compound  space group  functional  result
orthorhombic BiFeO3  No. 33  HSE  computed band gap 3.23 eV
triclinic WMo7O24  No. 1  r²SCAN+U  computed band gap 1.97 eV
orthorhombic Ti5ZnB3N2  No. 63  GGA-PBEsol  ΔHf -1.21 eV per atom
orthorhombic WRh2  No. 63  r²SCAN  computed band gap 0.00 eV